Calculated properties

With PBEsol, we obtain for LaPdH4 [Cmcm] a minimum plasma frequency over all directions of 2.58 eV, a largest principal value of the plasma frequency tensor of 4.42 eV, a root mean square Fermi velocity of 5.97 10⁵ m/s, an electron mean free path–resistivity product λρ_0 of 22.9 10⁻¹⁶ Ω m², a resistivity–mean free path product along the most favorable axis of 16.7 10⁻¹⁶ Ω m² and a resistivity times electron mean free path along the axis where the product is largest of 40.0 10⁻¹⁶ Ω m².